crystal  case  theory  remark  log10 of the Ru(0001)/ZrO₂ uptake rate ratio at 150 °C
bare Ru(0001) versus hydroxylated monoclinic ZrO2(-111), with 4.5 bridging OH per nm²  initial uptake of bis(ethylcyclopentadienyl)ruthenium after the inhibitor bis(dimethylamino)dimethylsilane (100 Pa; a full layer wherever it stays), precursor at 10 Pa  transition-state theory on rev-vdW-DF2//r2SCAN+rVV10 (no better than guessing on published processes)  this method missed its lab check on sticking probabilities; first steps on ideal surfaces, not a film's selectivity; this approach missed its lab check on selectivity; uptake on Ru(0001) is rough; uptake on ZrO2 may be too low  62.2